formula	symmetry	theory	ΔE_f [eV per atom]
Tl2LaF5	C2/c	DFT-PBE	-2.92
K2Pt3S4	Fddd	DFT-r2SCAN	-0.83